First-principles data

MgPb (Pmma), +3% biaxial strain in the (001) plane, other dimensions held by revPBE (remark: doubtful) => DOS near EF (about ±0.2 eV) 0.417 states/eV per atom
rhombohedral Pb₃Si (R3m) by PBE => DOS near EF (about ±0.2 eV) 0.300 states/eV per atom, mean magnitude of the group velocity on the Fermi surface 5.487 10⁵ m/s
rhombohedral Zn (R3̄m) by optB88-vdW => DOS near EF (about ±0.2 eV) 0.302 states/eV per atom
cubic NbZn₂ (Fd3̄m) by PBEsol => DOS near EF (about ±0.2 eV) 0.356 states/eV per atom
rhombohedral Sb (R-3m) by PBE+D3 (remark: doubtful) => DOS near EF (about ±0.2 eV) 0.067 states/eV per atom
rhombohedral MnIrPt₄Al₂ (R3̄m) by r²SCAN => DOS near EF (about ±0.2 eV) 0.525 states/eV per atom, spin polarization ratio near the Fermi energy 0.75 %, largest local spin magnetic moment μ_spin 3.904 Bohr magnetons
orthorhombic WHfO₄ (Cmmm), at 8 GPa by PBE => DOS near EF (about ±0.2 eV) 0.712 states/eV per atom
tetragonal Sr₂NbTiO₆ (P4/mmm) by rev-vdW-DF2 (remark: doubtful: the k-mesh, or the interpolation on it, may be too coarse) => DOS near EF (about ±0.2 eV) 0.189 states/eV per atom